CH3CH2CH2CH* dissociation to CH3CH2CH2C* + H* at the (10-11) surface of ruthenium was studied in r²SCAN+rVV10//rev-vdW-DF2 (remark: not checked against measurements), where its reaction energy for separately adsorbed reactants and products equals -1.08 eV.
Within optB88-vdW//rev-vdW-DF2, H transfer to the surface, SiH2OC(CH3)(CHC(CH3)(O))* → SiHOC(CH3)(CHC(CH3)(O))* + H*, on Mo(111) (remark: not checked against measurements) is found to have a reaction energy for separately adsorbed reactants and products of -0.22 eV.
Within r²SCAN+rVV10, the reaction O-H* + O-SiH2I* → (O)2SiH2* + HI (later ligand exchange; following O-H* + SiH2I2 → O-SiH2I* + HI; the grafted Si is bonded to one O of the surface) on OH-covered a-SiO2 with 4.1 OH nm⁻² (periodic surface cell, 1.45 nm²) (remark: not checked against measurements; one patch of a glass that a learned potential made) is found to have an E_rxn to fully separated products of 0.21 eV, an energy change of reaction up to the adsorbed products of -0.09 eV and a desorption energy of the volatile product of 0.30 eV.
The reaction GeH4 → GeH3* + H* (dissociative adsorption) on clean Rh(111) (periodic surface cell, 0.99 nm²) was studied in rev-vdW-DF2//r²SCAN+rVV10 (remark: not checked against measurements; its electronic state is in doubt; other bonds change too; r2SCAN+rVV10's magnetism here may be an artefact), where its E_rxn (product vs. separated reactants) equals -3.55 eV.